rhombohedral MgCd4S5 in R3m by r2SCAN+rVV10 => highest phonon frequency 394 cm-1, highest longitudinal phonon frequency at gamma 394 cm-1, mean phonon frequency 190 cm-1, Debye temperature of the mean phonon frequency 364 K, widest phonon gap 0 cm-1, zero point energy 35.3 meV/atom
orthorhombic LaMgB3O7 in Cmme, at 300 K by r2SCAN => frequency below which heat is carried in 100 nm grains (50%) 189 cm-1, frequency below which heat is carried in 100 nm grains (90%) 556 cm-1
inverse spinel Zn2SnO4 in Imma by r2SCAN + SOC => undoped conductivity over relaxation time (a, 900 K) 0.00081 ×10¹⁸ per Ω m s, undoped conductivity over relaxation time (b, 900 K) 0.00065 ×10¹⁸ per Ω m s, undoped conductivity over relaxation time (c, 900 K) 0.00065 ×10¹⁸ per Ω m s
Ru2ZrSi in Fm-3m by HSE06 => electronic permittivity 21.2, refractive index 4.61, birefringence 0.000, reflectance below the gap 0.414, electronic polarisability 12.2 Å³ per formula unit
SmOBr in P4/nmm, holes by r2SCAN + SOC => Seebeck coefficient at 600 K (doping 1e+18 per cm³) 720 μV/K, Seebeck coefficient at 600 K (doping 1e+19 per cm³) 522 μV/K, Seebeck coefficient at 600 K (doping 1e+20 per cm³) 325 μV/K, Seebeck coefficient at 600 K (doping 1e+21 per cm³) 141 μV/K
orthorhombic Al5P3S3 in Pmm2 by r2SCAN => powder d 8.75 pm/V, largest d with pump and harmonic polarised alike 12.0 pm/V, Miller ratio 0.081 pm/V
monoclinic CaCrO(PO4) in C2/c by r2SCAN+U => isochoric specific heat at 298 K 0.664 J/(g K)
Eu2BN2Br in R-3m by r2SCAN => mean phonon frequency (Eu) 91 cm-1, mean phonon frequency (B) 734 cm-1, mean phonon frequency (N) 499 cm-1, mean phonon frequency (Br) 94 cm-1
orthorhombic CaYCuTeS2 in Cmcm by r2SCAN => mean on site force constant (Ca) 60 N/m, mean on site force constant (Y) 119 N/m, mean on site force constant (Cu) 72 N/m, mean on site force constant (Te) 103 N/m, mean on site force constant (S) 104 N/m
1T-ZrS2 by r2SCAN+rVV10 and r2SCAN => strongest infrared line 163 cm-1, strongest infrared line's intensity 2360 km/mol, total infrared intensity 2461 km/mol, highest polar longitudinal frequency 350 cm-1
rhombohedral Cu3TaSe3S in R3m, n-type carriers by r2SCAN + SOC => Seebeck coefficient at 600 K (doping 1e+18 per cm³) -708 μV/K, Seebeck coefficient at 600 K (doping 1e+19 per cm³) -510 μV/K, Seebeck coefficient at 600 K (doping 1e+20 per cm³) -312 μV/K, Seebeck coefficient at 600 K (doping 1e+21 per cm³) -123 μV/K
monoclinic Na(C2H5O2N)(NO3) in Cc by HSE06 => electronic permittivity 2.22, refractive index 1.49, birefringence 0.132, reflectance below the gap 0.039, electronic polarisability 10.2 Å³ per formula unit
tetragonal Pd4Au3In in I4/mmm by PBEsol + SOC => superconducting temperature at other mu star (0.10) 0.00 K, superconducting temperature at other mu star (0.16) 0.00 K
orthorhombic CsYZnSe3 in Cmcm, n-type carriers by r2SCAN + SOC => Seebeck coefficient at 300 K (doping 1e+18 per cm³) -503 μV/K, Seebeck coefficient at 300 K (doping 1e+19 per cm³) -309 μV/K, Seebeck coefficient at 300 K (doping 1e+20 per cm³) -138 μV/K, Seebeck coefficient at 300 K (doping 1e+21 per cm³) -38 μV/K
monoclinic LiSr3IrO6 in C2/c by r2SCAN => volume 13.6 Å³/atom
hexagonal AuAlS2 in P6_3/mmc, at 300 K by r2SCAN => lattice thermal conductivity 18 W/(m K), isotopically pure lattice thermal conductivity 18 W/(m K), lattice thermal conductivity in 100 nm grains 9.6 W/(m K), lattice thermal diffusivity 9.8 mm²/s, isochoric heat capacity 1.86 MJ/(m³ K), heat capacity weighted anharmonic linewidth percent of frequency 1.3